## orthorhombic HfO2 (No. 29), O vacancy paired with a Si-for-Hf substitution (V_O–Si_Hf), charge +1, spin 1/2, on the O site with 4 Hf at a mean 2.18 Å, about C1 symmetry, nucleus: O with 3 Hf at 2.04 to 2.14 Å, 5.08 Å from the atom with the most spin
r2SCAN on HSE06 geometries results
remark: the electron may be partly the host's own
oxygen-17 quadrupole coupling constant (QCC): 1.91 MHz
net unpaired spin inside the atomic Voronoi polyhedron: 0.013 electrons